According to r²SCAN, LaRhPdSn in P-3m1 has a shear modulus of 31.5 GPa, a Young's modulus of 84.0 GPa, a Poisson ratio of 0.33, a density of 8.92 g/cm³, a hydrostatic bulk modulus of 80.3 GPa and a universal anisotropy index of 0.21.

At the r²SCAN level, CuAu4Zn3 in No. 139 shows an interband ε2 (0.5 eV) of 35, an interband ε2 (0.75 eV) of 21, an interband ε2 (1 eV) of 8.5, an interband ε2 (1.25 eV) of 4.1, an interband ε2 (1.5 eV) of 2.6 and an interband ε2 (2 eV) of 3.3.

At the r2SCAN+rVV10 level, Sr4AsS2Cl in No. 139 shows a volume of 29 Å³/atom.

At the r²SCAN level, Pd2PtZn3 in No. 123 shows a bulk modulus of 172 GPa.

At the r2SCAN+rVV10 level, C13H14FIN2 in No. 2 shows an electrons per atom (filled shells, I 5p) of 4.9, a band centre from the valence band top (filled shells, I 5p) of -1.83 eV, an electrons per atom (filled shells, F 2p) of 5.2 and a band centre from the valence band top (filled shells, F 2p) of -6.56 eV.

According to r²SCAN, La2NiRh3Si4 in No. 115 has a log moment slope with log volume of 4.36 and a hydrostatic bulk modulus of 142 GPa.

According to r2SCAN+rVV10, C5H6N4O4 in No. 14 has a nearest neighbours (H–N) of 1.04 Å, a nearest neighbours (C–H) of 1.08 Å, a nearest neighbours (O–N) of 1.22 Å and a nearest neighbours (N–N) of 1.37 Å.

At the r²SCAN level, MgAgZnAl in F-43m shows a permittivity at 633 nm (ε1) of -43 and a permittivity at 633 nm (ε2) of 29.

According to r²SCAN, Mg2Te2O7 in No. 8 has an electrons per atom (filled shells, Te 5s) of 1.0, a band centre from the valence band top (filled shells, Te 5s) of -8.33 eV, an electrons per atom (filled shells, Te 5p) of 1.6, a band centre from the valence band top (filled shells, Te 5p) of -4.38 eV, an electrons per atom (filled shells, O 2p) of 5.1 and a band centre from the valence band top (filled shells, O 2p) of -2.26 eV.

According to r²SCAN, Hf2Zr3Sb3 in No. 193 has a volume of 22 Å³/atom.

According to r²SCAN, Pd6ZnSb2 in P-62m has an electrons per atom (filled shells, Sb 5p) of 3.2 and a band centre from the Fermi level (filled shells, Sb 5p) of -4.36 eV.

At the r2SCAN+U level, CrVO3 in P1 shows an effective density of valence states at 300 K of 3.8e+20 per cm³, a distance to the next valence band of its spin of 0.06 eV and a distance to the valence top of the other spin of 0.16 eV.